Cd5 Se2 Te5 Zn2 in R3m
functional: r2SCAN
me*: 0.11 m_0

LN-type ZnSnO3, +1.5% isotropic strain within the (11-20) plane
functional: PBEsol+D3(BJ)
me*: 0.18 m_0

Sb2 Sc4 Se1 Sn1 in I-42m
functional: HSE06
remark: doubtful
me*: 1.39 m_0

C2H4S2 in Pna2_1, [010]–[100] shear strain: +2.25%
functional: r2SCAN+D4
remark: doubtful: the cell may not be fully relaxed
me*: 2.41 m_0